Simulation summary

r2SCAN meta-GGA predicts that oxygen vacancy in low-density amorphous InGaZnO4 (5.24 g/cm³) (E_F at CBM, ½O2 as reference state, 168-atom structure no. 6) (remark: a learned potential made the glass; not checked against measurements; corrected for the glass's own relaxation) has a formation energy of the most favorable site in the +2 charge state of 2.65 eV.